Simulation summary

With r2SCAN, we obtain for a defect pair of interstitial oxygen and tin at the hafnium position in monoclinic hafnium oxide (charge +2, atom: Hf with 8 O at 2.04 to 2.26 Å, 2.3 Å from the defect) a ground-state partial charge on hafnium from Bader analysis of 2.62 e and a change in Hf Bader charge relative to the perfect crystal of -0.03 e.